Computed values

## WC [P-6m2]
optB86b-vdW on r2SCAN geometries results
formation energy (against diamond): -0.25 eV/atom

## tetragonal W5Si3
r2SCAN+rVV10//rev-vdW-DF2 results
formation energy: -0.17 eV/atom
experiment: formation enthalpy = -188 kJ/mol (298 K)

## tetragonal Mo2B
RPBE//rev-vdW-DF2 results
remark: not checked against measurements
formation energy: -0.32 eV/atom
experiment: formation enthalpy = -106.8 kJ/mol (tetragonal)

## Magnéli phase Ti7O13
optB88-vdW//rev-vdW-DF2 results
remark: not checked against measurements; has imaginary modes; open d shells are described poorly without a U; a lower electronic state may exist
formation energy: -3.28 eV/atom
experiment: formation enthalpy = -6178 kJ/mol, or -3.2016 eV/atom (298 K)

## antifluorite Rh2P
r2SCAN+rVV10//rev-vdW-DF2 results
remark: not checked against measurements
formation energy (from solid Rh and black phosphorus): -0.84 eV/atom

## sigma-Nb2Al
optB88-vdW//rev-vdW-DF2 results
formation energy: -0.28 eV/atom

## monoclinic Pt3Si
optB88-vdW//rev-vdW-DF2 results
formation energy: -0.46 eV/atom
experiment: Pt3Si (phase not stated): formation enthalpy = -211 kJ/mol (298 K)

## MnP-type RhSi
r2SCAN+rVV10//rev-vdW-DF2 results
formation energy: -0.85 eV/atom
experiment: RhSi (P213): formation enthalpy = -122.17 kJ/mol, or -0.63312 eV/atom